Computed values

Calculations on LaNiSn (Pnma) (r2SCAN structure, axes b < c < a) with r2SCAN + spin-orbit coupling + Boltzmann transport with a constant mean free path (remark: the same calculation in r2SCAN missed its lab check) yield an effective carrier density derived from the magnitude of the averaged Hall coefficient at 295 K of 2.06 ×10²² cm⁻³ and a ratio of Hall mobility to mean free path (in nm) at 295 K of 1.31 cm² V⁻¹ s⁻¹.
With r2SCAN + Boltzmann transport with a constant mean free path, we obtain for Sc3PbC (Pm-3m) (r2SCAN structure) (remark: this method missed its lab check) an effective carrier density derived from the magnitude of the averaged Hall coefficient at 295 K of 1.46 ×10²² cm⁻³ and a ratio of Hall mobility to mean free path (in nm) at 295 K of 2.12 cm² V⁻¹ s⁻¹.
With LAK + Boltzmann transport with a constant mean free path, we obtain for IrPdB (Fdd2) (r2SCAN structure, axes c < a < b) (remark: the same calculation in r2SCAN missed its lab check) an effective carrier density derived from the magnitude of the averaged Hall coefficient at 295 K of 3.98 ×10²² cm⁻³ and a ratio of Hall mobility to mean free path (in nm) at 295 K of 0.919 cm² V⁻¹ s⁻¹.
With r2SCAN + spin-orbit coupling + Boltzmann transport with a constant mean free path, we obtain for AuTlSb (Pna21) (r2SCAN structure, axes c < a < b) (remark: the same calculation in r2SCAN missed its lab check; without dispersion, so weakly bound layers or chains may lie too far apart; so anisotropic that a polycrystal's value can lie far from the mean) an effective carrier density derived from the magnitude of the averaged Hall coefficient at 295 K of 0.310 ×10²² cm⁻³ and a ratio of Hall mobility to mean free path (in nm) at 295 K of 2.82 cm² V⁻¹ s⁻¹.
Calculations on Re2C (P63/mmc) (r2SCAN structure) with PBEsol + Boltzmann transport with a constant mean free path (remark: the same calculation in r2SCAN missed its lab check; so anisotropic that a polycrystal's value can lie far from the mean) yield an effective carrier density derived from the magnitude of the averaged Hall coefficient at 295 K of 21.9 ×10²² cm⁻³ and a ratio of Hall mobility to mean free path (in nm) at 295 K of 0.262 cm² V⁻¹ s⁻¹.
With r2SCAN + Boltzmann transport with a constant mean free path, we obtain for HfBeSi (P63/mmc) (r2SCAN structure) (remark: this method missed its lab check; the bands' parts of the mean Hall coefficient nearly cancel, so unequal scattering could change even its sign) an effective carrier density derived from the magnitude of the averaged Hall coefficient at 295 K of 1.31 ×10²² cm⁻³ and a ratio of Hall mobility to mean free path (in nm) at 295 K of 1.17 cm² V⁻¹ s⁻¹.
Calculations on Ba5Pb3 (I4/mcm) (r2SCAN structure) with r2SCAN + spin-orbit coupling + Boltzmann transport with a constant mean free path (remark: the same calculation in r2SCAN missed its lab check; the structure isn't fully relaxed; so anisotropic that a polycrystal's value can lie far from the mean) yield an effective carrier density derived from the magnitude of the averaged Hall coefficient at 295 K of 0.234 ×10²² cm⁻³ and a ratio of Hall mobility to mean free path (in nm) at 295 K of 2.37 cm² V⁻¹ s⁻¹.
With LAK + Boltzmann transport with a constant mean free path, we obtain for La3Ta2N6 (I4/mmm) (r2SCAN structure) (remark: the same calculation in r2SCAN missed its lab check; so anisotropic that a polycrystal's value can lie far from the mean; numerically unsure, as it hardly conducts in one direction) an effective carrier density derived from the magnitude of the averaged Hall coefficient at 295 K of 0.249 ×10²² cm⁻³.
With r2SCAN + spin-orbit coupling + Boltzmann transport with a constant mean free path, we obtain for skutterudite LaRu4P12 (r2SCAN structure) (remark: the same calculation in r2SCAN missed its lab check) an effective carrier density derived from the magnitude of the averaged Hall coefficient at 295 K of 3.66 ×10²² cm⁻³ and a ratio of Hall mobility to mean free path (in nm) at 295 K of 0.337 cm² V⁻¹ s⁻¹.
With LAK + Boltzmann transport with a constant mean free path, we obtain for TiP-type HfAs (r2SCAN structure) (remark: the same calculation in r2SCAN missed its lab check) an effective carrier density derived from the magnitude of the averaged Hall coefficient at 295 K of 0.545 ×10²² cm⁻³ and a ratio of Hall mobility to mean free path (in nm) at 295 K of 4.15 cm² V⁻¹ s⁻¹.
Calculations on SrNi2P2 (I4/mmm) (r2SCAN structure) with LAK + Boltzmann transport with a constant mean free path (remark: the same calculation in r2SCAN missed its lab check; so anisotropic that a polycrystal's value can lie far from the mean) yield an effective carrier density derived from the magnitude of the averaged Hall coefficient at 295 K of 50.9 ×10²² cm⁻³ and a ratio of Hall mobility to mean free path (in nm) at 295 K of 0.114 cm² V⁻¹ s⁻¹.
With PBEsol + Boltzmann transport with a constant mean free path, we obtain for HfCuSi2 (P4/nmm) (r2SCAN structure) (remark: the same calculation in r2SCAN missed its lab check) an effective carrier density derived from the magnitude of the averaged Hall coefficient at 295 K of 1.38 ×10²² cm⁻³ and a ratio of Hall mobility to mean free path (in nm) at 295 K of 3.04 cm² V⁻¹ s⁻¹.
With r2SCAN + spin-orbit coupling + Boltzmann transport with a constant mean free path, we obtain for Sc5Pt9Si7 (P-6) (r2SCAN structure) (remark: the same calculation in r2SCAN missed its lab check; so anisotropic that a polycrystal's value can lie far from the mean) an effective carrier density derived from the magnitude of the averaged Hall coefficient at 295 K of 0.550 ×10²² cm⁻³ and a ratio of Hall mobility to mean free path (in nm) at 295 K of 1.61 cm² V⁻¹ s⁻¹.
With HSE06 + Boltzmann transport with a constant mean free path, we obtain for A15 Mo3Pt (Pm-3n) (r2SCAN structure) (remark: the same calculation in r2SCAN missed its lab check; the lattice has imaginary phonons at 295 K in one or more functionals) an effective carrier density derived from the magnitude of the averaged Hall coefficient at 295 K of 36.9 ×10²² cm⁻³ and a ratio of Hall mobility to mean free path (in nm) at 295 K of 0.170 cm² V⁻¹ s⁻¹.
Calculations on BaPb (Cmcm) (r2SCAN structure, axes c < a < b) with HSE06 + Boltzmann transport with a constant mean free path (remark: the same calculation in r2SCAN missed its lab check; so anisotropic that a polycrystal's value can lie far from the mean) yield an effective carrier density derived from the magnitude of the averaged Hall coefficient at 295 K of 0.252 ×10²² cm⁻³ and a ratio of Hall mobility to mean free path (in nm) at 295 K of 3.98 cm² V⁻¹ s⁻¹.
With PBEsol + Boltzmann transport with a constant mean free path, we obtain for MoSi2-type Ti2Zn (I4/mmm) (r2SCAN structure) (remark: the same calculation in r2SCAN missed its lab check) an effective carrier density derived from the magnitude of the averaged Hall coefficient at 295 K of 6.43 ×10²² cm⁻³ and a ratio of Hall mobility to mean free path (in nm) at 295 K of 0.927 cm² V⁻¹ s⁻¹.
Calculations on Y5Si3 (P63/mcm) (r2SCAN structure) with PBEsol + Boltzmann transport with a constant mean free path (remark: the same calculation in r2SCAN missed its lab check) yield an effective carrier density derived from the magnitude of the averaged Hall coefficient at 295 K of 0.411 ×10²² cm⁻³ and a ratio of Hall mobility to mean free path (in nm) at 295 K of 3.89 cm² V⁻¹ s⁻¹.
Calculations on La3Ru8B6 (Fmmm) (r2SCAN structure, axes a < b < c) with PBEsol + Boltzmann transport with a constant mean free path (remark: the same calculation in r2SCAN missed its lab check) yield an effective carrier density derived from the magnitude of the averaged Hall coefficient at 295 K of 7.82 ×10²² cm⁻³ and a ratio of Hall mobility to mean free path (in nm) at 295 K of 0.518 cm² V⁻¹ s⁻¹.
With r2SCAN + Boltzmann transport with a constant mean free path, we obtain for hexagonal MgB2 (r2SCAN structure) (remark: this method missed its lab check) an effective carrier density derived from the magnitude of the averaged Hall coefficient at 295 K of 6.49 ×10²² cm⁻³ and a ratio of Hall mobility to mean free path (in nm) at 295 K of 1.04 cm² V⁻¹ s⁻¹.
With r2SCAN + Boltzmann transport with a constant mean free path, we obtain for Zr2Ga (I4/mcm) (r2SCAN structure) (remark: this method missed its lab check) an effective carrier density derived from the magnitude of the averaged Hall coefficient at 295 K of 3.67 ×10²² cm⁻³ and a ratio of Hall mobility to mean free path (in nm) at 295 K of 1.39 cm² V⁻¹ s⁻¹.
Calculations on LuRhIn (Pnma) (r2SCAN structure, axes b < a < c) with LAK + Boltzmann transport with a constant mean free path (remark: the same calculation in r2SCAN missed its lab check; so anisotropic that a polycrystal's value can lie far from the mean) yield an effective carrier density derived from the magnitude of the averaged Hall coefficient at 295 K of 1.99 ×10²² cm⁻³ and a ratio of Hall mobility to mean free path (in nm) at 295 K of 1.76 cm² V⁻¹ s⁻¹.
Calculations on Os3Sn7 (Im-3m) (r2SCAN structure) with PBEsol + Boltzmann transport with a constant mean free path (remark: the same calculation in r2SCAN missed its lab check) yield an effective carrier density derived from the magnitude of the averaged Hall coefficient at 295 K of 0.561 ×10²² cm⁻³ and a ratio of Hall mobility to mean free path (in nm) at 295 K of 4.68 cm² V⁻¹ s⁻¹.
Calculations on LaNiPO (P4/nmm) (r2SCAN structure) with r2SCAN + Boltzmann transport with a constant mean free path (remark: this method missed its lab check; the bands' parts of the mean Hall coefficient nearly cancel, so unequal scattering could change even its sign; so anisotropic that a polycrystal's value can lie far from the mean; numerically unsure, as it hardly conducts in one direction) yield an effective carrier density derived from the magnitude of the averaged Hall coefficient at 295 K of 25.2 ×10²² cm⁻³.
With r2SCAN + spin-orbit coupling + Boltzmann transport with a constant mean free path, we obtain for PdH (Fm-3m) (r2SCAN structure) (remark: the same calculation in r2SCAN missed its lab check; the lattice has imaginary phonons at 295 K in one or more functionals) an effective carrier density derived from the magnitude of the averaged Hall coefficient at 295 K of 24.8 ×10²² cm⁻³ and a ratio of Hall mobility to mean free path (in nm) at 295 K of 0.281 cm² V⁻¹ s⁻¹.